Formula  Space group  Case  Method  Remark  Total magnetic moment per atom [Bohr magnetons per atom]  measured
FeReO3F2  Cmcm  -  PBE+U  -  0.4  -
Fe$_{3}$AlC  Pm$\bar{3}$m  in the unit cell of Ti$_{3}$AlC  PBEsol  -  1.3  -
CsKCoF$_{5}$  Cmcm  -  r²SCAN  -  0.0  -
Ba$_{4}$CoPd$_{4}$Si$_{5}$  Cmcm  -  PBE  -  0.0  -
TaVO$_{4}$  P$\bar{4}$2$_{1}$m  magnetic ordering: ferromagnetic  LDA  -  0.3  -
CoNiO$_{2}$  P2/m  (100)-plane biaxial strain: +1.6%  PBE  -  0.0  -
Mn$_{3}$Co$_{3}$GaGe  P4mm  -  PBE  -  1.2  -
Fe2PdMn  P3m1  +2% biaxial strain in the (0001) plane, other dimensions held  rVV10  not the ground state; doubtful  0.6  -
Pb$_{2}$SbVO$_{6}$  Amm2  uniaxial strain ε = +2% along [010]  LAK  doubtful: the cells may be in different spin or electronic states, so their differences needn't come from the stated change  0.2  -
VPt$_{2}$Se$_{4}$Te$_{2}$  P$\bar{3}$m1  at 2 GPa  PBE+D3(BJ)  -  0.2  -
Mn3Si  Fm-3m  -  r²SCAN  -  0.8  -
CuCr$_{2}$O$_{4}$ (cupric chromite)  Fd$\bar{3}$m  -  r²SCAN  -  0.7  CuCr2O4 (spinel): saturation moment per atom = 0.103 μB (4.2 K, at 10 kOe)
InSbNi$_{2}$O$_{6}$  R3  (0001)-plane biaxial strain: -1%  PBE+U  -  0.0  -
paraelectric hexagonal yttrium manganate  P6$_{3}$/mmc  -  PW91  -  0.8  YMnO3 (hexagonal, P63cm): saturation moment per atom = 0.04 μB (in a saturating field, average per Mn over oxygen-deficient strained film on Al2O3 with coexisting ferromagnetic and antiferromagnetic regions, SQUID magnetometry)
CoNi$_{2}$SO$_{6}$  R3  -  PBE  -  0.3  -
Co$_{2}$AgCu$_{3}$  Pm  -  revPBE  -  0.5  -
corundum vanadium trioxide  -  -  PBE  -  0.4  -
Mn$_{2}$OS  R$\bar{3}$m  magnetic ordering: ferromagnetic  LDA  -  2.0  -
La$_{2}$NiSnO$_{6}$  P4/mmm  -  LDA  -  0.1  -
VTe2  -  sheet  LDA  -  0.2  -
HfVSe$_{2}$Te$_{2}$  -  ultrathin sheet  LDA  -  0.2  -
Na$_{2}$FeInF$_{7}$  Imma  -  r²SCAN  -  0.0  -
CoZnO$_{2}$  Cm  ε$_{biax}$ = -2.25% in the (001) plane, all other strains zero  PBE+U  -  0.0  -
Ca$_{3}$CrO$_{4}$F  I4/mcm  -  PBE+U  -  0.0  -